Computed values

- SrNiGa3 [I4mm, no. 107], neutral B interstitial, 25-atom cell, from the pure elements: r2SCAN meta-GGA formation enthalpy 1.3 eV